DFT results

At the DFT (r2SCAN) level, an In atom (bonded to 4 O; to 5 O without the defect; 2.28 Å from the defect) at an O vacancy (charge 0; the missing O was bonded to 2 In and 2 Zn; nearest metals In at 1.6 Å, Zn at 1.8 Å, Zn at 2.1 Å, In at 2.3 Å and Ga at 3.7 Å) in amorphous mixed oxide of indium, gallium and zinc in the atomic proportions 5:1:6 (remark: such values missed their lab check, which had only other elements; a learned potential made the glass) shows a nuclear quadrupole interaction constant C_Q(¹¹⁵In) of 221 MHz and a ηQ of 0.58. At the DFT (r2SCAN) level, an In atom (with a share of the trapped electrons; neighbours O at 2.16, 2.28, 2.31 and 2.38 Å; nearest metal In at 2.89 Å; 5.52 Å from the defect) at interstitial H (charge -1; as a hydroxyl; nearest metals Ga at 2.3 Å, Zn at 2.5 Å, Ga at 2.6 Å, In at 2.8 Å and In at 2.8 Å) in amorphous In-Ga-Zn oxide (In:Ga:Zn = 3:2:1) (remark: such values missed their lab check, which had only other elements; a learned potential made the glass; metals trap two of the electrons, and in HSE06 such forms are almost never as stable as charge +1; includes a lasting rearrangement of the glass) shows a nuclear quadrupole interaction constant C_Q(¹¹⁵In) of -301 MHz and a ηQ of 0.60. At the LAK on r²SCAN geometries level, an In atom (bonded to 4 O; to 5 O without the defect; 2.54 Å from the defect) at interstitial H (charge -1; as a hydroxyl; nearest metals Zn at 2.4 Å, Ga at 2.5 Å, In at 2.5 Å, In at 2.8 Å and Ga at 3.2 Å) in low-density a-InGaZnO4 (ρ = 5.53 g/cm³) (remark: such values missed their lab check, which had only other elements; a learned potential made the glass; metals trap two of the electrons, and in HSE06 such forms are almost never as stable as charge +1; includes a lasting rearrangement of the glass; the sign means little, as η is near 1) shows a nuclear quadrupole interaction constant C_Q(¹¹⁵In) of 253 MHz. According to HSE06 on r²SCAN geometries, an In atom (bonded to 6 O; 2.70 Å from the defect) at interstitial H (charge +1; as a hydroxyl; nearest metals In at 2.7 Å, In at 2.7 Å, In at 2.8 Å, In at 3.2 Å and Ga at 3.4 Å) in amorphous mixed oxide of indium, gallium and zinc in the atomic proportions 2:1:1 (remark: such values missed their lab check, which had only other elements; a learned potential made the glass) has a nuclear quadrupole interaction constant C_Q(¹¹⁵In) of 148 MHz. At the LAK on r²SCAN geometries level, an In atom (bonded to 5 O; 3.68 Å from the defect) at interstitial H (charge +1; as a hydroxyl; nearest metals In at 2.7 Å, In at 2.8 Å, In at 3.1 Å, In at 3.2 Å and In at 3.2 Å) in In2O3 in the amorphous state (remark: such values missed their lab check, which had only other elements; a learned potential made the glass; includes a lasting rearrangement of the glass) shows a nuclear quadrupole interaction constant C_Q(¹¹⁵In) of -196 MHz. At the HSE06 on r²SCAN geometries level, an In atom (bonded to 6 O at 2.12 to 2.30 Å) in amorphous In-Ga oxide (In:Ga = 3:1) (defect-free, quenched sample 1) (remark: such values missed their lab check, which had only other elements; a learned potential made the glass) shows a nuclear quadrupole interaction constant C_Q(¹¹⁵In) of -125 MHz. At the LAK on r²SCAN geometries level, an In atom (bonded to 5 O at 2.11 to 2.16 Å) in amorphous In-Zn oxide (In:Zn = 1:3) (defect-free, quenched sample 4) (remark: such values missed their lab check, which had only other elements; a learned potential made the glass) shows a nuclear quadrupole interaction constant C_Q(¹¹⁵In) of 213 MHz. At the DFT (r2SCAN) level, an In atom (with a share of the trapped electrons; neighbours O at 2.18, 2.22, 2.24, 2.30 and 2.63 Å; nearest metal In at 3.15 Å; 1.86 Å from the defect) at an O vacancy (charge 0; the missing O was bonded to 2 In and 1 Zn; nearest metals In at 1.7 Å, In at 1.9 Å, Zn at 2.1 Å, In at 3.4 Å and In at 3.5 Å) in amorphous mixed oxide of indium, gallium and zinc in the atomic proportions 10:1:1 (remark: such values missed their lab check, which had only other elements; a learned potential made the glass; it may ionize in a larger cell) shows a nuclear quadrupole interaction constant C_Q(¹¹⁵In) of -97 MHz and a ηQ of 0.74. At the DFT (r2SCAN) level, an In atom (bonded to 7 O; to 6 O without the defect; 2.89 Å from the defect) at interstitial H (charge -1; as a hydroxyl; nearest metals Ga at 2.7 Å, Zn at 2.7 Å, In at 2.9 Å, In at 2.9 Å and In at 3.1 Å) in amorphous mixed oxide of indium, gallium and zinc in the atomic proportions 2:2:1 (remark: such values missed their lab check, which had only other elements; a learned potential made the glass; metals trap two of the electrons, and in HSE06 such forms are almost never as stable as charge +1) shows a nuclear quadrupole interaction constant C_Q(¹¹⁵In) of -138 MHz and a ηQ of 0.26. According to DFT (r2SCAN), an In atom (bonded to 4 O; to 5 O without the defect; 2.37 Å from the defect) at an O vacancy (charge +2; the missing O was bonded to 2 In and 2 Zn; nearest metals Zn at 2.0 Å, In at 2.4 Å, In at 2.4 Å, Zn at 3.0 Å and Ga at 3.4 Å) in amorphous mixed oxide of indium, gallium and zinc in the atomic proportions 1:1:2 (remark: such values missed their lab check, which had only other elements; a learned potential made the glass; includes a lasting rearrangement of the glass) has a nuclear quadrupole interaction constant C_Q(¹¹⁵In) of 542 MHz and a ηQ of 0.40. At the DFT (r2SCAN) level, an In atom (bonded to 6 O; 3.69 Å from the defect) at interstitial H (charge +1; as a hydroxyl; nearest metals Ga at 2.5 Å, Ga at 2.5 Å, Ga at 2.7 Å, Ga at 2.7 Å and Ga at 2.8 Å) in amorphous mixed oxide of indium, gallium and zinc in the atomic proportions 1:4:1 (remark: such values missed their lab check, which had only other elements; a learned potential made the glass) shows a nuclear quadrupole interaction constant C_Q(¹¹⁵In) of 242 MHz and a ηQ of 0.34. According to HSE06 on r²SCAN geometries, an In atom (bonded to 5 O; 3.79 Å from the defect) at interstitial H (charge +1; as a hydroxyl; nearest metals In at 2.6 Å, In at 2.6 Å, In at 2.7 Å, In at 3.2 Å and In at 3.5 Å) in amorphous mixed oxide of indium, gallium and zinc in the atomic proportions 4:1:1 (remark: such values missed their lab check, which had only other elements; a learned potential made the glass; the structure isn't a minimum in HSE06) has a nuclear quadrupole interaction constant C_Q(¹¹⁵In) of -366 MHz. At the LAK on r²SCAN geometries level, an In atom (bonded to 5 O; 3.24 Å from the defect) at an O vacancy (charge +2; the missing O was bonded to 3 In and 1 Zn; nearest metals In at 2.4 Å, In at 2.4 Å, In at 2.4 Å, Zn at 2.9 Å and In at 3.2 Å) in amorphous mixed oxide of indium, gallium and zinc in the atomic proportions 3:1:2 (remark: such values missed their lab check, which had only other elements; a learned potential made the glass) shows a nuclear quadrupole interaction constant C_Q(¹¹⁵In) of -165 MHz. According to DFT (r2SCAN), an In atom (neighbours O at 2.11, 2.16, 2.16, 2.33 and 2.37 Å; H at 1.81 Å; nearest metal Zn at 3.00 Å; 1.81 Å from the defect) at interstitial H (charge -1; as H on metal; nearest metals In at 1.8 Å, In at 2.0 Å, In at 3.0 Å, Ga at 3.0 Å and Zn at 3.2 Å) in amorphous In-Ga-Zn oxide (In:Ga:Zn = 2:1:2) (remark: such values missed their lab check, which had only other elements; a learned potential made the glass; usually not the lowest form at this charge) has a nuclear quadrupole interaction constant C_Q(¹¹⁵In) of 335 MHz and a ηQ of 0.85. According to HSE06 on r²SCAN geometries, an In atom (neighbours O at 2.06, 2.09, 2.12, 2.15 and 2.39 Å; nearest metal In at 3.29 Å; 2.2 Å from the defect) at an O vacancy (charge +2; the missing O was bonded to 2 In and 1 Ga; nearest metals In at 2.2 Å, In at 2.2 Å, Ga at 2.3 Å, Ga at 3.5 Å and Ga at 3.5 Å) in a-In-Ga-O (cation ratio In:Ga = 1:1) (remark: such values missed their lab check, which had only other elements; a learned potential made the glass) has a nuclear quadrupole interaction constant C_Q(¹¹⁵In) of -203 MHz and a ηQ of 0.59. According to DFT (r2SCAN), an In atom (bonded to 4 O and 1 H; to 5 O without the defect; 1.90 Å from the defect) at an O vacancy holding one H (charge +1; as H on metal; the missing O was bonded to 1 In and 3 Zn; nearest metals Zn at 1.9 Å, In at 1.9 Å, Zn at 2.1 Å, Zn at 2.6 Å and Zn at 3.3 Å) in amorphous In-Zn oxide (In:Zn = 1:1) (remark: such values missed their lab check, which had only other elements; a learned potential made the glass) has a nuclear quadrupole interaction constant C_Q(¹¹⁵In) of 198 MHz and a ηQ of 0.27. At the HSE06 on r²SCAN geometries level, an In atom (bonded to 5 O at 2.06 to 2.37 Å) in amorphous mixed oxide of indium, gallium and zinc in the atomic proportions 1:2:1 (defect-free, quenched sample 2) (remark: such values missed their lab check, which had only other elements; a learned potential made the glass) shows a nuclear quadrupole interaction constant C_Q(¹¹⁵In) of -261 MHz. According to DFT (r2SCAN), an In atom (bonded to 5 O; 3.99 Å from the defect) at an O vacancy holding one H (charge +1; as H on metal; the missing O was bonded to 2 In, 1 Ga and 1 Zn; nearest metals In at 2.0 Å, In at 2.2 Å, Zn at 2.5 Å, Ga at 2.8 Å and Zn at 3.6 Å) in amorphous mixed oxide of indium, gallium and zinc in the atomic proportions 5:1:3 (remark: such values missed their lab check, which had only other elements; a learned potential made the glass; the structure isn't a minimum in HSE06) has a nuclear quadrupole interaction constant C_Q(¹¹⁵In) of -138 MHz and a ηQ of 0.49. At the LAK on r²SCAN geometries level, an In atom (bonded to 5 O; 3.72 Å from the defect) at interstitial H (charge +1; as a hydroxyl; nearest metals Ga at 2.3 Å, In at 2.5 Å, Ga at 2.7 Å, Ga at 2.8 Å and In at 3.1 Å) in a-In-Ga-O (cation ratio In:Ga = 1:2) (remark: such values missed their lab check, which had only other elements; a learned potential made the glass) shows a nuclear quadrupole interaction constant C_Q(¹¹⁵In) of 347 MHz. At the LAK on r²SCAN geometries level, an In atom (bonded to 5 O at 2.03 to 2.56 Å) in amorphous mixed oxide of indium, gallium and zinc in the atomic proportions 3:1:1 (defect-free, quenched sample 2) (remark: such values missed their lab check, which had only other elements; a learned potential made the glass) shows a nuclear quadrupole interaction constant C_Q(¹¹⁵In) of -268 MHz. According to HSE06 on r²SCAN geometries, an In atom (bonded to 5 O; 3.77 Å from the defect) at interstitial H (charge -1; as a hydroxyl; nearest metals In at 2.6 Å, In at 2.7 Å, In at 3.0 Å, Zn at 3.0 Å and In at 3.2 Å) in amorphous mixed oxide of indium, gallium and zinc in the atomic proportions 4:2:3 (remark: such values missed their lab check, which had only other elements; a learned potential made the glass; metals trap two of the electrons, and in HSE06 such forms are almost never as stable as charge +1) has a nuclear quadrupole interaction constant C_Q(¹¹⁵In) of 130 MHz.